First-principles data

Within transition-state theory on r2SCAN+rVV10 (no better than guessing on published processes), the initial uptake of MoCl5 after the inhibitor 3-hexyne (100 Pa; a full layer wherever it stays) on bare Mo(110) versus amorphous HfO2 with 6.7 OH per nm² (precursor at 10 Pa) (remark: this method missed its lab check on sticking probabilities; first steps on ideal surfaces, not a film's selectivity; one patch of a glass that a learned potential made; the limits are for a further step that takes 1 s or no time; this approach missed its lab check on selectivity; uptake on HfO2 may be too high; uptake on Mo(110) is rough) is found to have a lower bound on the orders of magnitude by which uptake is faster on Mo(110) than on HfO2 at 400 °C of -2.4, a lower bound on the orders of magnitude by which uptake is faster on Mo(110) than on HfO2 at 550 °C of -5.2, an upper limit of log10 of the uptake rate on Mo(110) over that on HfO2 at 400 °C of 0.0 and an upper limit of log10 of the uptake rate on Mo(110) over that on HfO2 at 550 °C of 0.0.